With optB88-vdW//rev-vdW-DF2, we obtain for Rh(CH2CHCH2)(CO)2_ad on the RhAl(110) facet terminated by both Al and Rh and already bearing CH3CH(CH2)CH3 at a surface density of 2.0 nm⁻² (1.01 nm² surface supercell) (remark: the same calculation in rev-vdW-DF2 missed its lab check on clean surfaces; the layer rearranges into a higher form than its reference, and a lower one may exist) an adsorption energy (negative values indicate binding) of -3.10 eV and a shift in adsorption energy vs. the clean surface (positive if weaker) of -0.20 eV.